Crystal & Space group & Case & Method & Remark & Result \\
\hline
monoclinic Co(C$_{10}$H$_8$N$_2$)(C$_2$O$_4$) & C2 & - & r²SCAN+rVV10 & - & energy of exfoliation 14.3 meV Å⁻²; exfoliation energy E$_{exf}$ 32 meV/atom; IE (monolayer) 4.24 eV; monolayer electron affinity 3.20 eV \\
alpha-Ga2O3 & R-3c & self-trapped hole & r2SCAN & - & trapping energy 0.56 eV; energy level above the valence band maximum 1.81 eV; strain energy of the distorted lattice 1.25 eV \\
monoclinic Mg$_2$CdTe$_3$(010) slab & Cc & top layer MgCdTe$_2$, then Mg$_2$Te$_2$ & r²SCAN+rVV10 & - & outward relaxation of surface Te atoms relative to the slab center 0.20 Å; outward relaxation of surface Cd atoms relative to the slab center -0.58 Å; outward relaxation of surface Mg atoms relative to the slab center -0.54 Å \\
C4H4CdN4O6 & P21/c & - & r²SCAN+rVV10 & - & monolayer thickness t (top to bottom atomic plane) 6.80 Å; bulk interlayer spacing 6.21 Å; shortest interlayer contact distance d$_{min}$ 2.23 Å \\
2H-tungsten(IV) selenide & P6$_3$/mmc & Re$_{W}$–P$_{Se}$ & HSE06 & shallow levels aren't counted & equilibrium charge state over the whole gap 0 e \\
tetragonal Ta$_4$Rh$_5$(301) slab & I4/mmm & top layer Ta, then Ta$_2$Rh$_5$ & r2SCAN & - & tensile surface stress τ averaged over in-plane directions 3.8 N/m \\
CaIrGe3 & I4mm & (100) surface, ending in CaIrGe3 over CaIrGe3 & r2SCAN & - & tensile surface stress τ averaged over in-plane directions 1.2 N/m \\
Mg2CdO3 & P-3m1 & interstitial O & HSE06 & - & (+1/0) charge transition level above the VBM 0.43 eV; (+1/0) charge transition level below the CBM 3.22 eV \\